Simulation summary

2D TaOBr2 (monolayer, NbOI2 prototype), relaxed from a polar start | GGA-PBEsol (remark: not checked against measurements; it has no polar well) | lattice vector length along the metal-oxygen chain axis: 3.844 Å | cell length along the halogen-bridged axis: 6.914 Å | distance between the top and bottom atomic planes: 4.20 Å | M–M bond alternation across the halogen bridges, long minus short: 0.988 Å
NbOI2-type monolayer NbOClI oriented with Cl above and I below, relaxed from a polar start | r²SCAN+rVV10 | lattice vector length along the metal-oxygen chain axis: 3.877 Å | cell length along the halogen-bridged axis: 7.149 Å | M–M bond alternation across the halogen bridges, long minus short: 1.086 Å